Task: estimate the DFT (PBEsol) result for dual cation-doped m-Hf$_{0.5}$Zr$_{0.5}$O$_{2}$ (P21/c) with Gd on 6.25% and Ge on 3.12% of cation sites and charge-compensating vacancies on 1.56% of O sites (unstressed, disorder represented by a single Zr$_{15}$Hf$_{14}$Gd$_{2}$GeO$_{63}$ quasirandom cell) (remark: not checked against measurements).
Answer: shortest lattice parameter of the pseudocubic cell 5.148 Å, intermediate pseudo-cubic cell parameter 5.206 Å and largest pseudocubic lattice parameter 5.303 Å

Q: What does PBE0-D3(BJ)//ωB97X-D3(BJ) give for the gas-phase dissociation Ni(PF3)4 → Ni(PF3)3 + PF3 (remark: not checked against measurements)?
A: The energy required to break the bond at T = 0 K is 1.58 eV.

Q: What does HSE06 on r²SCAN geometries give for an O atom (bonded to 2 In and 2 Zn at 1.97 to 2.41 Å) in amorphous InGaZnO4 of low density (5.53 g/cm³) (defect-free, quenched sample 7) (remark: such values missed their lab check; a learned potential made the glass)?
A: The NQCC C_Q for ¹⁷O is -1.59 MHz.

Q: What does DFT (PBEsol) give for ruthenium substituted for aluminum at the (112)[1$\bar{1}$0] symmetrical tilt grain boundary in theta-CuAl$_{2}$ (one segregated atom for every 0.83 nm² of boundary) (remark: not checked against measurements; a lower, rearranged form isn't counted; the fracture surfaces are metastable)?
A: The solute-induced change in the work of separation per solute atom in the Rice-Wang model, lowest-energy site on either fracture surface (negative = embrittling) is 0.12 eV.